Sr3Fe3TaSi2O14 (P321)
functional: HSE06 hybrid DFT
remark: the magnetic order is undecided
total magnetic moment per atom: 0.2 μ_B/atom